DFT results

* alpha-LiNH2 (space group I-4): r²SCAN static permittivity 6.2
* MnPd3O6 (space group Cmmm, no. 65): PBEsol+U static permittivity 22.9
* strontium zincate (space group P3121, no. 152): r²SCAN static permittivity 14.3
* NaAsS2 (space group P21/c, no. 14): r²SCAN static permittivity 8.4
* La2SiO5 (space group P21/c): r²SCAN static permittivity 14.7
* KLi2(OH)3 (space group P21/m): r²SCAN and r²SCAN+rVV10 static permittivity 7.7
* YZnF5 (space group C2/c, no. 15): r²SCAN static permittivity 8.1
* CsVO2(SeO3) (space group P21, no. 4): r²SCAN static permittivity 7.9
* ordered ZnGe0.5Si0.5N2 (space group I-42m, no. 121): r²SCAN static permittivity 9.5
* BaNbO2(AsO4) (space group P21/c): r²SCAN static permittivity 11.7
* Zr3Pd4Bi4 (space group I-42m, no. 121): r²SCAN static permittivity 23.8
* CuMgInTe3 (space group Cm, no. 8): r²SCAN and r²SCAN+rVV10 static permittivity 10.7
* GaZrF5 (space group P21/c, no. 14): r²SCAN static permittivity 17.1
* Ti3Pt4Bi2Sb2 (space group I-42m, no. 121): r²SCAN static permittivity 24.1
* LaAu3F12 (space group R-3c, no. 167): r²SCAN static permittivity 5.3
* Mn6O7F5 (space group Cm): r²SCAN+U and HSE06 static permittivity 10.4